DFT results

- lone F adatom on Ti-terminated TiN(111) with nothing else adsorbed: RPBE (remark: the same calculation in r2SCAN+rVV10 missed its lab check on barriers; the program warned about an electronic state; the slab's magnetism may be an artefact) hopping diffusion barrier in the easiest direction 0.275 eV
- isolated Mo adatom on Cu(100) with 25% Ni in the top layer: r²SCAN+rVV10 (remark: not checked against measurements; a lower route may have been missed; functionals disagree on its spin; the added element's arrangement is assumed) hopping diffusion barrier in the easiest direction 0.712 eV
- single Ag adatom on a 1-ML pseudomorphic Ag film on Pt(111): r²SCAN+rVV10 (remark: not checked against measurements; the slab's magnetism may be an artefact; the added element's arrangement is assumed) hopping diffusion barrier in the easiest direction 0.055 eV
- a single In adatom on Si(111), with one H on each top Si atom: r²SCAN+rVV10 (remark: this method missed its lab check on barriers; a lower site between the capping atoms may have been missed) hopping diffusion barrier in the easiest direction 0.091 eV
- a single Ru adatom on Mo(110) with W in a quarter of its top layer: PBEsol (remark: not checked against measurements; the added element's arrangement is assumed) hopping diffusion barrier in the easiest direction 0.888 eV
- single Ag atom adsorbed on Ta(110): PBEsol (remark: the same calculation in r2SCAN+rVV10 missed its lab check on barriers) hopping diffusion barrier in the easiest direction 0.297 eV
- Mo/Rh(111) (single adatom, 1.5% biaxial compression): PBEsol (remark: not checked against measurements) hopping diffusion barrier in the easiest direction 0.415 eV
- one Zn atom on an otherwise adsorbate-free monoclinic ZrO2(-111) slab: r²SCAN+rVV10 (remark: this method missed its lab check on barriers) hopping diffusion barrier in the easiest direction 0.264 eV, hopping diffusion barrier in the second easiest direction 0.290 eV
- single Re atom adsorbed on W(110): r²SCAN+rVV10 (remark: this method missed its lab check on barriers) hopping diffusion barrier in the easiest direction 1.056 eV
- single W atom on pristine α-Al2O3(0001): rev-vdW-DF2 (remark: the same calculation in r2SCAN+rVV10 missed its lab check on barriers; assumes that the spin changes freely along the path) hopping diffusion barrier in the easiest direction 0.909 eV
- isolated Cu adatom on Ru(0001) with 25% Co in the top layer: r²SCAN+rVV10 (remark: not checked against measurements; the added element's arrangement is assumed) hopping diffusion barrier in the easiest direction 0.129 eV
- single Mo adatom on bare CoSi2(111), ending in a Si-Co-Si trilayer: r²SCAN+rVV10 (remark: this method missed its lab check on barriers) hopping diffusion barrier in the easiest direction 2.490 eV